NaLiBi [Pmmn]; r2SCAN+rVV10; shear modulus μ: 19 GPa; Young's modulus (Y): 47 GPa